Simulation summary

When a Zn atom (bonded to 5 O; 2.93 Å from the defect) at interstitial H (charge -1; as H on metal; nearest metals Ga at 1.6 Å, In at 2.9 Å, Zn at 2.9 Å, In at 3.1 Å and Zn at 3.1 Å) in low-density non-crystalline InGaZnO4 (mass density 4.75 g/cm³) is calculated with HSE06 on r2SCAN geometries (remark: such values missed their lab check; a learned potential made the glass; the structure isn't a minimum in HSE06; usually not the lowest form at this charge; includes a lasting rearrangement of the glass), the ⁶⁷Zn C_Q is 17.0 MHz.